Simulation summary

CaLi4P2 (R-3m) by LMBJ → reciprocal of the direction-averaged inverse hole effective mass 0.516 m_e
Sr3Al3Si2SbO14 (P321) by PBEsol (remark: doubtful) → reciprocal of the direction-averaged inverse hole effective mass 4.567 m_e
Mg2RuH6 (Fm-3m), at 6 GPa by PBEsol (remark: doubtful: two programs disagree under PBEsol) → reciprocal of the direction-averaged inverse hole effective mass 8.359 m_e
KAlSe2 (I4/mcm, no. 140) by PBEsol (remark: doubtful) → reciprocal of the direction-averaged inverse hole effective mass 0.770 m_e
Mg3GaN3 (P63/mmc, no. 194) by OFR2 → reciprocal of the direction-averaged inverse hole effective mass 0.721 m_e
Ge2H6O2S (Cmcm, no. 63) by r2SCAN+D3(BJ) → reciprocal of the direction-averaged inverse hole effective mass 1.444 m_e
InAl5P5Sb (Cm, no. 8) by TASK (remark: doubtful) → reciprocal of the direction-averaged inverse hole effective mass 0.335 m_e
ZrMo2S8 (P-3m1, no. 164) by r2SCAN+D3(BJ) → reciprocal of the direction-averaged inverse hole effective mass 0.711 m_e
C4H5BrClN3 (P-1, no. 2), +4.5% (001) biaxial strain by r2SCAN+D3(BJ) (remark: doubtful) → reciprocal of the direction-averaged inverse hole effective mass 2.354 m_e
LaInHgS3 (Cmcm, no. 63), uniaxial strain ε = -1% along [100] by r²SCAN → reciprocal of the direction-averaged inverse hole effective mass 0.495 m_e, elastic strain energy 0.301 meV per atom, uniaxial stress (tension positive) -0.310 GPa
ordered Sr0.75Ca0.25O3 (C2, no. 5) by GLLB-SC → reciprocal of the direction-averaged inverse hole effective mass 2.597 m_e
Cs2UO2Cl4 (C2/m), +0.75% biaxial strain in the (001) plane by PBEsol (remark: doubtful) → reciprocal of the direction-averaged inverse hole effective mass 8.310 m_e
CsK3S2 (P-4m2) by r²SCAN → reciprocal of the direction-averaged inverse hole effective mass 2.294 m_e, modulus of rigidity (Hill average) 6.64 GPa, Young's modulus (Voigt–Reuss–Hill average) 17.80 GPa, elastic stiffness coefficient c11 28.36 GPa, elastic stiffness coefficient c12 15.64 GPa
C2H9N5S7 (P-1, no. 2) by r²SCAN → reciprocal of the direction-averaged inverse hole effective mass 2.735 m_e
Bi4SSeTe4 (Cm) by rVV10 → reciprocal of the direction-averaged inverse hole effective mass 0.164 m_e
C6H10S6 (C2, no. 5), pressure: 6 GPa by r2SCAN+D3(BJ) → reciprocal of the direction-averaged inverse hole effective mass 2.949 m_e
C4H12Br6O4Ta2 (P-1), at 0.5 GPa by LDA (remark: doubtful) → reciprocal of the direction-averaged inverse hole effective mass 4.667 m_e
BaCu2O2 (I41/amd, no. 141), lattice fixed to that of SrCu2O2 by r²SCAN → reciprocal of the direction-averaged inverse hole effective mass 0.719 m_e
LaAlF6 (Fm-3m, no. 225), uniaxial strain ε = +2% along [110] by HSE06 (remark: doubtful) → reciprocal of the direction-averaged inverse hole effective mass 5.738 m_e
cubic hafnium(IV) nitride, uniaxial strain ε = +1.2% along [111] by MGGAC → reciprocal of the direction-averaged inverse hole effective mass 0.527 m_e
HfTiFe3Sb2 (R3m, no. 160) by PBEsol → reciprocal of the direction-averaged inverse hole effective mass 0.642 m_e, median energy of optical transitions 2.043 eV
BaHfBi2O8 (C2/m) by LDA (remark: doubtful) → reciprocal of the direction-averaged inverse hole effective mass 4.279 m_e
monoclinic ZrO2 (P21/c), +3% shear strain between [010] and [100] by PBEsol (remark: doubtful) → reciprocal of the direction-averaged inverse hole effective mass 2.781 m_e
MoS3 (Pnma) by rev-vdW-DF2 → reciprocal of the direction-averaged inverse hole effective mass 0.949 m_e